DFT results

compound & method & remark & binding energy (at its deepest site, against the free atom, positive if bound) [eV] & energy relative to the free atom (at the transition state for passing through) [eV] & energy relative to an adatom on the pristine sheet (at its deepest site) [eV] & energy relative to an adatom on the pristine sheet (at the transition state for passing through) [eV] \\
\hline
single Sn atom on unsupported 1H-phase WS2 monolayer with a W vacancy and three of the S atoms bonded to it also missing, cut from the upper face & RPBE on r2SCAN+rVV10 geometries & the same calculation in r2SCAN+rVV10 missed its lab check & 2.48 & -1.47 & -2.01 & -1.00 \\